Simulation summary

ordered Ag$_{2}$Ba$_{1.5}$Sr$_{1.5}$Te$_{7}$ (P6$_{3}$/m), temperature: 300 by Boltzmann equation in PET-MAD, on a structure that the potential relaxed and DFT didn't => mean lattice thermal conductivity at 300 K by the Boltzmann equation in a learned potential 0.34 W/(m K), lattice thermal conductivity in its best direction at 300 K by the Boltzmann equation in a learned potential 0.46 W/(m K), lattice thermal conductivity in its worst direction at 300 K by the Boltzmann equation in a learned potential 0.29 W/(m K), ratio of the best direction's lattice thermal conductivity to the worst's at 300 K by the Boltzmann equation in a learned potential 1.61, mean lattice thermal conductivity with one isotope of each element at 300 K by the Boltzmann equation in a learned potential 0.34 W/(m K), mean width of the phonons, as a share of their frequency, at 300 K by the Boltzmann equation in a learned potential 6.69 %
LiGaAl$_{2}$SnAs$_{4}$ (R3m), temperature: 300 by Boltzmann equation in PET-MAD, on a structure that the potential relaxed and DFT didn't => mean lattice thermal conductivity at 300 K by the Boltzmann equation in a learned potential 10.64 W/(m K), lattice thermal conductivity in its best direction at 300 K by the Boltzmann equation in a learned potential 15.02 W/(m K), lattice thermal conductivity in its worst direction at 300 K by the Boltzmann equation in a learned potential 1.88 W/(m K), ratio of the best direction's lattice thermal conductivity to the worst's at 300 K by the Boltzmann equation in a learned potential 7.98, mean lattice thermal conductivity with one isotope of each element at 300 K by the Boltzmann equation in a learned potential 10.89 W/(m K), mean width of the phonons, as a share of their frequency, at 300 K by the Boltzmann equation in a learned potential 1.05 %
HgNpO$_{4}$ (Cmmm), temperature: 300 by Boltzmann equation in PET-OMat, on a structure that the potential relaxed and DFT didn't => mean lattice thermal conductivity at 300 K by the Boltzmann equation in a learned potential 4.36 W/(m K), lattice thermal conductivity in its best direction at 300 K by the Boltzmann equation in a learned potential 7.01 W/(m K), lattice thermal conductivity in its worst direction at 300 K by the Boltzmann equation in a learned potential 1.00 W/(m K), ratio of the best direction's lattice thermal conductivity to the worst's at 300 K by the Boltzmann equation in a learned potential 7.00, mean lattice thermal conductivity with one isotope of each element at 300 K by the Boltzmann equation in a learned potential 4.37 W/(m K), mean width of the phonons, as a share of their frequency, at 300 K by the Boltzmann equation in a learned potential 3.00 %
LiMgAlF$_{6}$ (R3), temperature: 300 by Boltzmann equation in PET-MAD, on a structure that the potential relaxed and DFT didn't => mean lattice thermal conductivity at 300 K by the Boltzmann equation in a learned potential 6.22 W/(m K), lattice thermal conductivity in its best direction at 300 K by the Boltzmann equation in a learned potential 6.61 W/(m K), lattice thermal conductivity in its worst direction at 300 K by the Boltzmann equation in a learned potential 6.02 W/(m K), ratio of the best direction's lattice thermal conductivity to the worst's at 300 K by the Boltzmann equation in a learned potential 1.10, mean lattice thermal conductivity with one isotope of each element at 300 K by the Boltzmann equation in a learned potential 6.24 W/(m K), mean width of the phonons, as a share of their frequency, at 300 K by the Boltzmann equation in a learned potential 2.80 %
CsVN2 (Fd-3m), temperature: 300 by Boltzmann equation in PET-MAD, on a structure that the potential relaxed and DFT didn't => mean lattice thermal conductivity at 300 K by the Boltzmann equation in a learned potential 5.51 W/(m K), lattice thermal conductivity in its best direction at 300 K by the Boltzmann equation in a learned potential 5.51 W/(m K), lattice thermal conductivity in its worst direction at 300 K by the Boltzmann equation in a learned potential 5.51 W/(m K), ratio of the best direction's lattice thermal conductivity to the worst's at 300 K by the Boltzmann equation in a learned potential 1.00, mean lattice thermal conductivity with one isotope of each element at 300 K by the Boltzmann equation in a learned potential 5.52 W/(m K), mean width of the phonons, as a share of their frequency, at 300 K by the Boltzmann equation in a learned potential 3.97 %
ZnGa$_{2}$GeN$_{4}$ (Pmn2$_{1}$), temperature: 300 by Boltzmann equation in PET-MAD, on a structure that the potential relaxed and DFT didn't => mean lattice thermal conductivity at 300 K by the Boltzmann equation in a learned potential 93.04 W/(m K), lattice thermal conductivity in its best direction at 300 K by the Boltzmann equation in a learned potential 96.22 W/(m K), lattice thermal conductivity in its worst direction at 300 K by the Boltzmann equation in a learned potential 90.75 W/(m K), ratio of the best direction's lattice thermal conductivity to the worst's at 300 K by the Boltzmann equation in a learned potential 1.06, mean lattice thermal conductivity with one isotope of each element at 300 K by the Boltzmann equation in a learned potential 101.95 W/(m K), mean width of the phonons, as a share of their frequency, at 300 K by the Boltzmann equation in a learned potential 0.45 %
CuIn$_{2}$PS$_{2}$ (Cmc2$_{1}$), temperature: 300 by Boltzmann equation in PET-MAD, on a structure that the potential relaxed and DFT didn't => mean lattice thermal conductivity at 300 K by the Boltzmann equation in a learned potential 6.11 W/(m K), lattice thermal conductivity in its best direction at 300 K by the Boltzmann equation in a learned potential 7.13 W/(m K), lattice thermal conductivity in its worst direction at 300 K by the Boltzmann equation in a learned potential 4.97 W/(m K), ratio of the best direction's lattice thermal conductivity to the worst's at 300 K by the Boltzmann equation in a learned potential 1.43, mean lattice thermal conductivity with one isotope of each element at 300 K by the Boltzmann equation in a learned potential 6.13 W/(m K), mean width of the phonons, as a share of their frequency, at 300 K by the Boltzmann equation in a learned potential 2.29 %
MgCdMo3O8 (P63mc), temperature: 300 by Boltzmann equation in PET-MAD, on a structure that the potential relaxed and DFT didn't => mean lattice thermal conductivity at 300 K by the Boltzmann equation in a learned potential 6.76 W/(m K), lattice thermal conductivity in its best direction at 300 K by the Boltzmann equation in a learned potential 8.25 W/(m K), lattice thermal conductivity in its worst direction at 300 K by the Boltzmann equation in a learned potential 3.78 W/(m K), ratio of the best direction's lattice thermal conductivity to the worst's at 300 K by the Boltzmann equation in a learned potential 2.18, mean lattice thermal conductivity with one isotope of each element at 300 K by the Boltzmann equation in a learned potential 6.97 W/(m K), mean width of the phonons, as a share of their frequency, at 300 K by the Boltzmann equation in a learned potential 1.40 %
ordered Ga$_{0.2}$Al$_{0.8}$N (R3m), temperature: 300, grain: 20 by Boltzmann equation in PET-MAD, on a structure that the potential relaxed and DFT didn't => mean lattice thermal conductivity at 300 K by the Boltzmann equation in a learned potential 132.86 W/(m K), lattice thermal conductivity in its best direction at 300 K by the Boltzmann equation in a learned potential 166.86 W/(m K), lattice thermal conductivity in its worst direction at 300 K by the Boltzmann equation in a learned potential 64.85 W/(m K), ratio of the best direction's lattice thermal conductivity to the worst's at 300 K by the Boltzmann equation in a learned potential 2.57, mean lattice thermal conductivity with one isotope of each element at 300 K by the Boltzmann equation in a learned potential 137.65 W/(m K), mean width of the phonons, as a share of their frequency, at 300 K by the Boltzmann equation in a learned potential 0.20 %
LiScSn (F$\bar{4}$3m), temperature: 300 by Boltzmann equation in PET-MAD, on a structure that the potential relaxed and DFT didn't => mean lattice thermal conductivity at 300 K by the Boltzmann equation in a learned potential 37.77 W/(m K), lattice thermal conductivity in its best direction at 300 K by the Boltzmann equation in a learned potential 37.77 W/(m K), lattice thermal conductivity in its worst direction at 300 K by the Boltzmann equation in a learned potential 37.77 W/(m K), ratio of the best direction's lattice thermal conductivity to the worst's at 300 K by the Boltzmann equation in a learned potential 1.00, mean lattice thermal conductivity with one isotope of each element at 300 K by the Boltzmann equation in a learned potential 39.62 W/(m K), mean width of the phonons, as a share of their frequency, at 300 K by the Boltzmann equation in a learned potential 1.04 %
CaCuHf$_{2}$O$_{6}$ (Cmmm), temperature: 300 by Boltzmann equation in PET-OMat, on a structure that the potential relaxed and DFT didn't => mean lattice thermal conductivity at 300 K by the Boltzmann equation in a learned potential 4.92 W/(m K), mean lattice thermal conductivity with one isotope of each element at 300 K by the Boltzmann equation in a learned potential 4.94 W/(m K), mean width of the phonons, as a share of their frequency, at 300 K by the Boltzmann equation in a learned potential 5.92 %, share of the lattice thermal conductivity that is tunnelling between modes at 300 K by the Boltzmann equation in a learned potential 7.93 %, share of the heat-carrying phonons' scattering that is by four-phonon collisions at 300 K by the Boltzmann equation in a learned potential 14.3 %, free path beyond which half of the heat is carried at 300 K by the Boltzmann equation in a learned potential 16.7 nm
GaB4N5 (P3), temperature: 300, grain: 20 by Boltzmann equation in PET-MAD, on a structure that the potential relaxed and DFT didn't => mean lattice thermal conductivity at 300 K by the Boltzmann equation in a learned potential 24.77 W/(m K), lattice thermal conductivity in its best direction at 300 K by the Boltzmann equation in a learned potential 30.00 W/(m K), lattice thermal conductivity in its worst direction at 300 K by the Boltzmann equation in a learned potential 14.31 W/(m K), ratio of the best direction's lattice thermal conductivity to the worst's at 300 K by the Boltzmann equation in a learned potential 2.10, mean lattice thermal conductivity with one isotope of each element at 300 K by the Boltzmann equation in a learned potential 26.98 W/(m K), mean width of the phonons, as a share of their frequency, at 300 K by the Boltzmann equation in a learned potential 0.38 %